Calculations on Al2 Fe1 La3 O9 (P4/mmm) (-1.5% axial strain in the [001] direction) with GGA-PBE yield a DOS within ~0.4 eV of EF of 0.203 states/eV per atom, an energy difference ΔE with respect to the unstrained lattice of 2.308 meV per atom and a σ (uniaxial, tension positive) of -4.140 GPa.
With r²SCAN, we obtain for ordered Ge0.5Si0.5O2 (P2) an a of 5.529 Å, a b-axis lattice constant of 4.951 Å, a unit-cell edge length c of 8.592 Å, a mass density of 3.489 g/cc, a nearest-neighbor distance averaged over all atoms of 1.651 Å and a β (conventional cell) of 90.07 °.
Calculations on Ba1 Cr2 O6 Sr1 (Fm-3m) (biaxially strained by +2% in the (001) plane) with GGA-PBEsol yield a mass density of 6.085 g/cc, a nearest-neighbor distance averaged over all atoms of 2.083 Å, a shortest Ba–neighbor distance in the first coordination shell of 2.721 Å, a longest center-to-vertex distance in the Ba coordination polyhedron of 2.770 Å and a strain perpendicular to the (001) plane of -1.613 %.
Calculations on N2 Ta1 W1 (Pmm2) (biaxially strained by -0.75% in the (001) plane) with GGA-PBE yield a DOS within ~0.4 eV of EF of 0.398 states/eV per atom, an energy difference ΔE with respect to the unstrained lattice of 3.005 meV per atom and an average of the two in-plane principal stresses (tension taken as positive) of -6.000 GPa.